DFT results

formula  symmetry  functional  remark  magnetic moment [μ_B/atom]  experimental value
triclinic Bi4O7  P-1  r2SCAN meta-GGA  -  0.00  -
tetragonal Os4GdCsSi4  P4/mmm  r2SCAN meta-GGA  the magnetic order is undecided  0.00  -
tetragonal SiTe4O4F20  I-4  r²SCAN+rVV10  -  0.00  -
monoclinic SnW10Ta5CsSb2  C2/m  r²SCAN+rVV10  -  0.00  -
orthorhombic B3PS3  C2221  r2SCAN meta-GGA  -  0.00  -
monoclinic Fe(NO3)2 (iron(II) nitrate)  C2/c  r²SCAN+U+rVV10  -  0.00  -
trigonal Ge3I4Br2  P-3m1  r²SCAN+D4  -  0.00  -
tetragonal Al2PdNiSi2  P-4m2  r2SCAN meta-GGA  -  0.00  -
orthorhombic ZnCs2O2  Ibam  r²SCAN+rVV10  -  0.00  -
rhombohedral MnFeSnSb2P6O24  R3  r²SCAN+U  the magnetic order is undecided  0.26  -
tetragonal Cu2BiTbO2S2  P4mm  HSE06 hybrid DFT  4f moments left out  0.00  -
cubic Sr2Sb2O7 (strontium pyroantimonate)  Fd-3m  r2SCAN meta-GGA  -  0.00  -
rhombohedral PtPd2Rh4  R-3m  DFT (PBEsol)  -  0.00  -
Li8TlBi2InO12  P2  r2SCAN meta-GGA  -  0.00  -
orthorhombic TaAgF8  Cmmm  r²SCAN+rVV10  -  0.00  -
Y2PtTe2  R-3m  r2SCAN meta-GGA  -  0.00  -
orthorhombic Al12O17  Cmcm  r²SCAN+rVV10  -  0.00  -
monoclinic Hf3Sc3C5  C2/m  r2SCAN meta-GGA  the magnetic order is undecided  0.08  -
triclinic Ir2SiO5  P-1  HSE06 hybrid DFT  -  0.00  -
triclinic Al7Lu7PbCaO24  P1  PBE0  -  0.00  -
RuPtGa3  I4mm  r2SCAN meta-GGA  -  0.00  -
orthorhombic ordered KGa0.5Al0.5Te0.5Se1.5  Cmmm  HSE06 hybrid DFT  -  0.00  -
ilmenite-type MnNiO3  R-3  r²SCANh  -  0.20  saturation moment per atom 0.088 μB (298 K, room temperature, not ground state)
orthorhombic Fe2GeO5  Pnma  DFT (PBEsol)  -  0.00  -